amorphous Al2O3 with 7.2 OH per nm², reaction AcOH → OAc* + H* (by O-H scission; AcOH = acetic acid), 1.11 nm² cell by HSE06-D3(BJ)//r2SCAN+rVV10 (remark: r2SCAN+rVV10 missed its lab check on barriers; includes a surface proton's move; one patch of a glass that a learned potential made; the slab has a lower form) → activation barrier (from the adsorbed state) 0.39 eV
bare W(110), MoCl5 adsorbed on a full inhibitor layer of pyridine (bound by pyridine → C5H4N* + ½ H2; 4.7 per nm²), less one molecule per cell,, 1.48 nm² cell by transition-state theory on optB88-vdW//r2SCAN+rVV10 (remark: not checked against measurements; the inhibitors move aside, over an unknown barrier; with estimated vibrations) → Arrhenius activation energy of molecular desorption (400 °C) 4.05 eV, log10 of the rate constant of molecular desorption in s⁻¹ (250 °C) -20.4, log10 of the rate constant of molecular desorption in s⁻¹ (400 °C) -11.6, log10 of the rate constant of molecular desorption in s⁻¹ (550 °C) -6.1
reaction MoO2I2* + Si* → MoO2I* + SiI* on the Mo(110) surface by RPBE//rev-vdW-DF2 (remark: this method puts whole depositions too far uphill; a bond is so stretched that an adsorbate may be little more than its pieces) → reaction energy (each species adsorbed separately) 0.53 eV
clean ruthenium (0001) surface, reaction [C2H5O]* + Hf(OtBu)4 → OtBu* + [C2H5O]Hf(OtBu)3 (Hf(OtBu)4 = tetrakis(tert-butoxo)hafnium) at a full inhibitor layer of ethanol (bound by EtOH → C2H5O* + ½ H2; 5.7 per nm²), less one molecule per cell,, 1.57 nm² cell by r2SCAN+rVV10 (remark: not checked against measurements) → reaction energy (from the separated reactants to the adsorbed products) 0.16 eV
P substituting for one Ta atom at a depth of 3.3 Å in Si-terminated TaSi2(10-12), P relaxes off the site by r2SCAN+rVV10 on rescaled rev-vdW-DF2 geometries (remark: the same calculation in rev-vdW-DF2 missed its lab check on pure metals; metastable, as a structure with a displaced host atom lies lower; reference state: metastable, as a structure with a displaced host atom lies lower) → segregation energy (from the like site 4.2 Å deep, negative if this site is favored) -0.58 eV
a-InGaZnO4 obtained at a quenching rate of 270 K ps⁻¹, Ga atom (bonded to 4 O; to 5 O without the defect; 3.42 Å from the defect) at an O vacancy holding two H (charge +2; as one H on metal and a hydroxyl; the missing O was bonded to 1 In, 1 Ga and 2 Zn; nearest metals Ga at 1.8 Å, In at 2.1 Å, Zn at 2.4 Å, Zn at 2.5 Å and In at 3.5 Å) by DFT (r2SCAN) (remark: such values missed their lab check; a learned potential made the glass; the sign means little, as η is near 1) → quadrupole coupling C_Q of ⁷¹Ga -21.2 MHz, field-gradient asymmetry η 0.97
V_N defect in the interface region of Si4O5N2 on Si(001), 0.1 Å into the amorphous Si4O5N2 from interface 2, at a site bonded to 3 Si by hybrid DFT (HSE06) (remark: one site in one model; the defect moves or rebonds away from this site) → net spin moment (charge state +1) 0.00 μB, shortest distance across the vacancy, Si-Si (charge state +1) 3.08 Å
unmodified WO3(001) in the monoclinic phase, ordered monolayer of the amine C12H27N (R-NH2 → RNH2*, R = dodecyl), 3.69 molecules per nm², 2 per cell by rev-vdW-DF2 (remark: not checked against measurements) → reaction energy per molecule (from the uncoated surface and the gas, negative if favourable) -2.45 eV, reaction energy per area (from the uncoated surface and the gas, negative if favourable) -9.0 eV/nm²
wurtzite AlN with Sc on 16.7% of the cation sites, (0001) film at +3% biaxial strain, one quasi-random Al40Sc8N48 cell, single domain by DFT (PBEsol) (remark: not checked against measurements) → piezoelectric constant d33,f of a clamped film (along its normal) 17.45 pm/V
monoclinic HfO2 (P2_1/c, No. 14), F replacing O, on the O site with 3 Hf neighbours at a mean 2.08 Å, net spin 0 μB at charge +1 and 1 μB at charge 0 by DD-r2SCAN (remark: such values missed their lab check) → vertical photoionization energy (electron release from charge 0) 1.65 eV
gas-phase SiH2Cl2 activation by CuI through oxidative addition to yield Cu(SiH2Cl)ClI by transition-state theory with Eckart tunneling on r2SCAN-D4//ωB97X-D3(BJ) (remark: the same calculation in ωB97M-V missed its lab check on rates; needs a change of spin, so may be far slower; may be far slower at low pressure; a path in another spin may be far faster) → log10 of the rate constant in cm³ molecule⁻¹ s⁻¹ (100 °C, triplet path, high-pressure limit) -31.3, log10 of the rate constant in cm³ molecule⁻¹ s⁻¹ (200 °C, triplet path, high-pressure limit) -27.4, log10 of the rate constant in cm³ molecule⁻¹ s⁻¹ (300 °C, triplet path, high-pressure limit) -24.8, log10 of the rate constant in cm³ molecule⁻¹ s⁻¹ (400 °C, triplet path, high-pressure limit) -23.0
ZrO2:Y (Pca2₁, 6.25% cation-site substitution, 1.56% of O sites vacant for charge balance), (111) film at -2% biaxial strain, one quasi-random Zr30Y2O63 cell, uniform polarization reversal through the tetragonal structure by HSE06 on r2SCAN+rVV10 geometries (remark: not checked against measurements) → switching barrier 25.6 meV per formula unit
Pd2Si (P-62m, No. 189), isolated 0.56 nm thick (10-10) slab, 7 atomic layers, both faces Pd-terminated and cut 0.34 Å above the next Si layer, 300 K, current along [1-210] by PBEsol + non-self-consistent spin-orbit coupling on rescaled r2SCAN geometries (remark: not checked against measurements) → ballistic conductance per width (Fermi level shifted by -0.2 eV) 3.35 G₀/nm, ballistic conductance per width (Fermi level shifted by -0.1 eV) 2.97 G₀/nm, ballistic conductance per width (Fermi level shifted by +0.1 eV) 2.05 G₀/nm, ballistic conductance per width (Fermi level shifted by +0.2 eV) 2.07 G₀/nm
NTa2 (P-31m, No. 162), W replacing Ta by PBEsol on r2SCAN geometries (remark: not checked against measurements) → solution energy (against bulk W and bulk Ta) 1.27 eV
Ge (Fd-3m), interstitial Pt at the extrinsic stacking fault on (111), charge 0 by r2SCAN (VASP) (remark: not checked against measurements) → segregation energy (on the lowest site in or beside the fault, negative if bound) -0.170 eV
an extra Ru atom in amorphous HfO2, charge +2, Fermi level at mid-gap, mean over cells' lowest sites by HSE06 on r2SCAN geometries (remark: not checked against measurements; a learned potential made the glass) → solution energy (against a free Ru atom) -3.37 eV
NTa (P-6m2, No. 187), isolated 0.44 nm thick (11-20) slab, 3 atomic layers, 300 K, current along [0001] by DFT (r2SCAN) (remark: not checked against measurements; magnetic here, unlike the bulk, perhaps spuriously) → ballistic conductance per width (Fermi level shifted by -0.2 eV) 4.36 G₀/nm, ballistic conductance per width (Fermi level shifted by -0.1 eV) 4.63 G₀/nm, ballistic conductance per width (Fermi level shifted by +0.1 eV) 4.74 G₀/nm, ballistic conductance per width (Fermi level shifted by +0.2 eV) 5.03 G₀/nm
gaseous HfFCl⁻, doublet, anion of: chlorofluorohafnium by ωB97X-D3(BJ) → zero-point energy 0.057 eV
monoclinic (P21/c) Hf0.5Zr0.5O2 with Er on 6.25% of the cation sites and compensating vacancies on 1.56% of the O sites, clamped to the polar phase's (001) plane at +2% biaxial strain, in its own lowest orientation, one quasi-random Hf15Zr15Er2O63 cell by DFT (LDA) (remark: not checked against measurements) → mean static permittivity (at fixed strain) 17.9, static permittivity normal to the film (at fixed strain, with its long axis in the film's plane and its twofold axis in the film's plane) 20.2, mean optical permittivity 5.03, lowest principal static permittivity (at fixed strain) 15.4, middle principal static permittivity (at fixed strain) 18.2, highest principal static permittivity (at fixed strain) 20.2
Ge–Si oxidation by HO2⁻(aq) in SiGe modeled as the Ge(SiH3)(OH)2-SiH3 cluster, no further explicit waters, etchant at 1 mol/L, multistep oxidation by DLPNO-CCSD(T)/CBS//B3LYP-D4 plus ωB97M-V/SMD solvation (remark: this method missed its lab check; no saddle was found, so a constrained structure stands in for it; with so few waters the separated reactants lie too high, so the etchant seems too reactive) → Gibbs energy of the second transition state relative to the separated reactants (Ge-Si breaks, 25 °C) -30.5 kJ/mol
pair of neutral Ne and Sr atoms in vacuum, lowest electronic state found, relative to the separate atoms by scalar-relativistic CCSD(T) (remark: not checked against measurements) → interaction energy (3 Å apart) 0.167 eV, interaction energy (3.25 Å apart) 0.111 eV, interaction energy (3.5 Å apart) 0.072 eV
an adlayer of atomic Cl on Si-terminated tetragonal WSi2(112), 1.24 nm² cell by rev-vdW-DF2 (remark: the surface itself rearranges; may be far too high, as forms that rebuild the surface were set aside) → work function (12.9 per nm²) 5.56 eV, mean Bader charge per adsorbate (12.9 per nm²) -0.69 e, work function (14.5 per nm²) 6.19 eV, mean Bader charge per adsorbate (14.5 per nm²) -0.74 e
O interstitial in a stack of monoclinic HfO2(001) between two Ti3AlC(001) electrodes, 4.1 Å inside the electrode from interface 1, 7.5×10¹³ per cm² by DFT (r2SCAN) (remark: one site in one model) → length of the O atom's shortest bond, to Al 1.83 Å, Bader charge of the O atom -1.63 e
CF3 adsorbed on Rh(111) precovered with 4.0 N per nm², 1.01 nm² cell by optB88-vdW//rev-vdW-DF2 (remark: the same calculation in rev-vdW-DF2 missed its lab check on clean surfaces) → formation energy (against HF(g), CH4(g) and H2(g)) 2.08 eV, change in adsorption energy from the clean surface (positive if weaker) 0.12 eV
inward diffusion of B at the ferromagnetic Co(0001) surface, 2.1 B atoms/nm², from its most stable site on the surface to that up to 2.15 Å deep by RPBE on rescaled rev-vdW-DF2 geometries (remark: not checked against measurements) → overall barrier (without zero-point energy) 1.28 eV
diffusion of the Ti vacancy along the coincidence interface of C54 TiSi2(001) with bcc Ta(110), matched at 6:15 surface cells, rotated by 10.7°, Ta strained by 1.6% and 0.2%, with a the shortest axis and c the longest by RPBE (remark: the same calculation in r2SCAN missed its lab check; an idealized interface; may depend on the cell's width) → migration barrier (along [110]) 2.32 eV, migration barrier (in the plane, perpendicular to [110]) 2.32 eV, migration barrier in the easiest direction minus the bulk's -1.25 eV, migration barrier in the easiest direction minus the bulk's, plus the segregation energy -3.42 eV
quartz (O2Si) (P3_221, No. 154), Cu interstitial, charge +2, spin 1/2, about C1 symmetry, nucleus: O with 2 Si at 1.65 to 1.67 Å and 1 Cu at 2.23 Å, 2.23 Å from the atom with the most spin by hybrid DFT (HSE06) (remark: the sign means little, as η is near 1) → quadrupole coupling eQVzz/h of ¹⁷O 4.68 MHz, field-gradient asymmetry η 0.90
organosilicate glass (SiCOH) with two methyl groups to three Si (modelled as Si27C18O45H54), reaction Si-CH3 + H2 → Si-H + CH4 of one molecule with one Si-CH3 bond, at one 1.83 Å bond picked as typical, with the attacked Si bonded to 3 O and 1 C, and the leaving C to 3 H and 1 Si at angles of 109°, 111° and 112° to the bond by rev-vdW-DF2 on r2SCAN+rVV10 geometries (remark: the same calculation in r2SCAN+rVV10 missed its lab check on reaction energies; the glass is a bond-switching model) → reaction energy (from the free gas and the empty glass, with the by-product removed to the gas, negative if favourable) -0.07 eV
HfSi2 (Cmcm, No. 63), exchange of a host Si atom with a neighboring Si vacancy, 2.39 Å jump with fractional vector 0, -0.11, -0.5, from the 4c Si site whose nearest neighbor is Si at 2.39 Å to an equivalent one by r2SCAN + a wind-force scattering model (remark: this method missed its lab check; the calculated sign isn't robust; its sign is often wrong in transition metals) → electron-wind coefficient K, the wind's effective charge times the resistivity (negative if pushed along the electron flow) (current along the jump) -17 μΩ cm, electron-wind coefficient K, the wind's effective charge times the resistivity (negative if pushed along the electron flow) (current along b) -22 μΩ cm, electron-wind coefficient K, the wind's effective charge times the resistivity (negative if pushed along the electron flow) (current along c) -14 μΩ cm
reaction Mo((CH3)3CN)2* → Mo((CH3)3CN)* + (CH3)3CN* on Si-terminated Mo3Si(110) by RPBE//rev-vdW-DF2 (remark: this method puts whole depositions too far uphill) → reaction energy (each species adsorbed separately) 0.54 eV
pair of neutral Kr and Pd atoms in vacuum, lowest electronic state found, the interaction energy over the bare nuclei's repulsion by scalar-relativistic r2SCAN (remark: not checked against measurements) → screening function (0.7 Å apart) 0.0238, screening function (0.8 Å apart) 0.0168, screening function (0.9 Å apart) 0.0116, screening function (1 Å apart) 0.00788, screening function (1.1 Å apart) 0.00539, screening function (1.2 Å apart) 0.00372
(-111) face of β-ZrF4, ligand transfer F* + HCl → Cl* + HF, which hands Cl to a top Zr atom (originally bonded to 6 F), 1.80 nm² cell by RPBE//r2SCAN+rVV10 (remark: not checked against measurements) → adsorption energy before reaction (negative if bound) 0.11 eV, reaction energy (from the separated reactants to the separated products) 0.35 eV, reaction energy (from the separated reactants to the adsorbed products, before desorption) 0.54 eV, desorption energy of the gaseous product -0.18 eV